How well do first-principles methods describe cubic ZrB?

Band gap
- calculated, r²SCAN: 0.00 eV
- calculated, TPSS: 0.00 eV
- calculated, PW91: 0.00 eV
- calculated, GGA-PBE: 0.00 eV
- calculated, r2SCAN+rVV10: 0.00 eV
- calculated, LDA: 0.00 eV
- calculated, GGA-PBEsol: 0.00 eV
- calculated, revPBE: 0.00 eV
- lab: 0 eV (cubic, a metal, no gap)